Computed values

compound  space group  case  method  result
Cr2SnBi4  P-1  -  r²SCAN+rVV10  density 8.97 g/cm³; energy above competing phases 77 meV/atom; cohesive energy 2.94 eV/atom; states at Fermi level 0.21 per eV per atom
Y₂TiO₅  C2/m  -  r2SCAN  density 4.87 g/cm³; cohesive energy 7.12 eV/atom
La₅Mo₂O₁₂  C2  -  r²SCAN+U  energy of formation -3.28 eV/atom
ZnCo₂S₄  Fd3̄m  -  r2SCAN  shear modulus 62.9 GPa; Young's modulus 160 GPa
Ta₆BiSb  Pm3̄  (110) surface  r2SCAN  surface energy 1.62 J/m2
PbWS₄  I4₁/a  -  r²SCAN+rVV10  shear modulus 12 GPa; Young's modulus 32 GPa
YCrMoN₄  P4₁22  -  r2SCAN  net moment 0.00 μB/atom
Ta4Ni3PtB4  Pm  -  r2SCAN  net moment 0.00 μB/atom
LiScRhBi  F-43m  -  r2SCAN  bulk modulus 102 GPa
Li₂SrNiCuN₂  I4̄m2  double counting: fixed, bands: pbesol, kelvin: 600  PBEsol+DMFT at 600 K with a fixed double counting, paramagnetic  paramagnet's gap by DMFT 0.0 eV; mass enhancement by DMFT 1.93; electronic heat capacity coefficient γ by DMFT, per formula unit 9.5 mJ/(mol K²); paramagnet's largest lasting local moment along one axis by DMFT 0.39 μB; largest instantaneous local moment along one axis by DMFT 1.09 μB
Ag₂ZnRuO₄  C2/c  -  r2SCAN  volume 12.7 Å³/atom
Na₂Mg₃Pb₂  Ibam  -  r2SCAN  volume 25.7 Å³/atom